{"formula": "HfSn2O6", "sg": "P-31m", "case": "+1.2% strain applied along the [0001] axis", "xc": "r2SCAN", "lattice constant a [Å]": 5.237, "c-axis lattice parameter [Å]": 4.603, "ρ_calc [g/cm³]": 7.774, "mean nearest-neighbour (NN) spacing [Å]": 2.073, "shortest Sn–neighbor distance in the first coordination shell [Å]": 2.068, "maximum first-shell Sn–neighbour separation r_max [Å]": 2.068}
{"formula": "Ga2SeTe2", "sg": "Cc", "xc": "r2SCAN", "lattice constant a [Å]": 12.45, "cell length b [Å]": 7.106, "c-axis lattice parameter [Å]": 7.970, "ρ_calc [g/cm³]": 5.188, "mean nearest-neighbour (NN) spacing [Å]": 2.474, "β (conventional cell) [°]": 120.7}